Simulation summary

Q: What does DFT-HSE06 give for a Sc atom occupying an Al lattice site paired with interstitial N in aluminum nitride (charge +1, spin 1, about Cs symmetry, nucleus: Al with 4 N at 1.86 to 1.90 Å, 4.34 Å from the atom with the most spin, mean of 2 alike) (remark: the isotropic part lacks core polarization)?
A: The smallest-magnitude principal value of the ²⁷Al hyperfine tensor is 2.67 MHz, the ²⁷Al principal hyperfine constant A_ii (middle in magnitude) is 2.72 MHz and the aluminum-27 A-tensor principal value with the largest magnitude is 4.27 MHz.

Q: What does DFT-HSE06 give for a C atom occupying an Al lattice site paired with a Ca atom occupying an Al lattice site in α-alumina (space group No. 167) (charge +1, spin 1/2, about C1 symmetry, nucleus: Al with 6 O at 1.83 to 1.97 Å, 1.83 Å from the atom with the most spin) (remark: a lower, rearranged state exists; the isotropic part lacks core polarization)?
A: The smallest-magnitude principal value of the ²⁷Al hyperfine tensor is -24.6 MHz, the ²⁷Al principal hyperfine constant A_ii (middle in magnitude) is -27.2 MHz and the aluminum-27 A-tensor principal value with the largest magnitude is -27.5 MHz.